Calculations on interstitial Cu at the Σ5 (210)[001] symmetric tilt grain boundary in diamond-cubic Si (charge +1e, solute coverage 1/0.99 nm⁻²) with DD-PBE0 (remark: not checked against measurements; no finite-size charge correction) yield a segregation energy at the most stable site, relative to an interstitial site in bulk Si (negative = favorable segregation) of -0.48 eV.